Crystal, System, Method, Remark, "Electron affinity (from the bulk band edge, mean of both faces) [eV]"
"substrate-free ZrO2 film 6 cation layers thick, cut parallel to the (001) plane of the monoclinic P21/c crystal", with 1 × (O replaced by NH) on each face per 27 Å² cell, r2SCAN+rVV10, not checked against measurements; sensitive to the arrangement of H; the k-mesh can miss a band edge, 2.50